Calculated properties

CH$_3$CHOH/Ru(0001) with 1.9 EtCp nm⁻² preadsorbed, 1.59 nm² cell by r2SCAN+rVV10//rev-vdW-DF2 (remark: the same calculation in rev-vdW-DF2 missed its lab check on clean surfaces) → formation energy w.r.t. CH$_4$(g) + H$_2$O(g) + H$_2$(g) 1.47 eV
adsorbate cyclo[C(CH$_2$CH$_3$)CH$_2$CH$_2$CH$_2$CH$_2$] on a NiAl(110) slab with Al and Ni both in the terminating layer by optB88-vdW//rev-vdW-DF2 (remark: the same calculation in rev-vdW-DF2 missed its lab check) → formation energy with CH$_4$(g) and H$_2$(g) as reference states 5.16 eV
+2 charge state of a peroxide created by self-trapping of holes in a-Ga-Zn-O (Ga-to-Zn ratio of 1 to 1), on atoms within a few Å of an O site at the top of the valence band, originally bonded to Zn at 1.86 Å, Ga at 1.97 Å, Zn at 2.01 Å, Zn at 2.01 Å, Fermi level at the conduction band minimum, against the perfect film by HSE06 (remark: a learned potential made the glass; not checked against measurements, and a related check on crystals missed; one site in one model) → defect formation energy E^f[X^q] for q = +2 3.59 eV
atomic P adsorbed on Si-terminated hexagonal MoSi2(10-11) by r2SCAN+rVV10//rev-vdW-DF2 (remark: the same calculation in rev-vdW-DF2 missed its lab check) → formation energy with PH$_3$(g) and H$_2$(g) as reference states -1.35 eV
oxygen interstitial close to the amorphous HfO$_2$/amorphous InGaZnO$_4$ interface, 3.9 Å into the amorphous HfO2 from interface 1, bonded to 3 Hf + 1 O at charge +2, bonded to 3 Hf at charge -2, Fermi level at the VBM of amorphous InGaZnO4, against O2 molecules by HSE06 (remark: one site in one model; not converged with the cell's size; not checked against measurements) → E^f (q = +2) -2.52 eV, E^f (q = 0) 0.42 eV, E^f (q = -1) 3.14 eV
SiClI$_2$ adsorbed on the Si-terminated (112) surface of tetragonal WSi$_2$ by RPBE//rev-vdW-DF2 (remark: the same calculation in rev-vdW-DF2 missed its lab check) → formation energy w.r.t. HCl(g) + SiH$_4$(g) + HI(g) + H$_2$(g) -2.47 eV
atomic B on Co(0001) by RPBE//rev-vdW-DF2 (remark: the same calculation in rev-vdW-DF2 missed its lab check) → formation energy with BH$_3$(g) and H$_2$(g) as reference states -0.04 eV
Ir(PF$_3$)$_3$ adsorbed at the (011) face of IrSi with Si termination (axis convention b < a < c) by optB88-vdW//rev-vdW-DF2 (remark: the same calculation in rev-vdW-DF2 missed its lab check) → formation energy relative to Ir(s), HF(g), PH$_3$(g) and H$_2$(g) -8.18 eV
cyclo[CH(SiI$_2$)CHCHCHCH] adsorbate on PtSi(011) with Si termination (axes b < a < c) by optB88-vdW//rev-vdW-DF2 (remark: the same calculation in rev-vdW-DF2 missed its lab check) → formation energy w.r.t. HI(g) + SiH$_4$(g) + CH$_4$(g) + H$_2$(g) 1.80 eV
Mo(N(CH3)2)3 adsorbed on Mo/N-terminated β-Mo2N(001) by rev-vdW-DF2 (remark: this method missed its lab check) → formation energy relative to Mo(s), CH$_4$(g), NH$_3$(g) and H$_2$(g) 2.88 eV
interstitial O in amorphous InGaZnO4 of low density (5.53 g/cm³), at a site where it rests at charge 0 as a peroxide ion, with O bonded to Zn at 2.06 Å, Ga at 2.23 Å, In at 2.43 Å, and O bonded to Zn at 2.03 Å, In at 2.19 Å, Fermi level at the conduction band minimum, against ½O2 by HSE06 (remark: a learned potential made the glass; not checked against measurements, and a related check on crystals missed; one site in one model) → defect formation energy E^f[X^q] for q = 0 0.86 eV, defect formation energy E^f[X^q] for q = -2 -0.96 eV
cyclo[CH(SiI2)CHCHCHCH] adsorbed on Si-terminated TiSi(210) (axes b < c < a) by r2SCAN+rVV10//rev-vdW-DF2 (remark: the same calculation in rev-vdW-DF2 missed its lab check; some starts fell apart, so it may be short-lived) → formation energy w.r.t. HI(g) + SiH$_4$(g) + CH$_4$(g) + H$_2$(g) 2.74 eV
single N-for-O substitution in an amorphous oxide with cation composition In:Ga:Zn = 2:1:1, at an O site originally bonded to Ga at 1.87 Å, In at 2.05 Å, In at 2.14 Å, Fermi level at the conduction band minimum, against ½N2 and ½O2 by r2SCAN (remark: a learned potential made the glass; not checked against measurements, and a related check on crystals missed; one site in one model; the holes would rather be in the valence band) → defect formation energy E^f[X^q] for q = +1 5.73 eV
CHC(C)CH adsorbed on Mo(111) by RPBE//rev-vdW-DF2 (remark: the same calculation in rev-vdW-DF2 missed its lab check) → formation energy with CH$_4$(g) and H$_2$(g) as reference states 4.85 eV
CNC(CH2)NC adsorbed on Ni(111) by RPBE//rev-vdW-DF2 (remark: the same calculation in rev-vdW-DF2 missed its lab check) → formation energy w.r.t. CH$_4$(g) + NH$_3$(g) + H$_2$(g) 7.74 eV
CH$_2$CH* on Al-terminated Al$_3$Ti(110) by r2SCAN+rVV10//rev-vdW-DF2 (remark: the same calculation in rev-vdW-DF2 missed its lab check) → formation energy with CH$_4$(g) and H$_2$(g) as reference states 2.36 eV